First-principles data

1. rhombohedral SrNi3 (R-3m): SevenNet-0 (machine-learned potential) lowest optical phonon at the zone centre (negative if imaginary) 56.97 cm⁻¹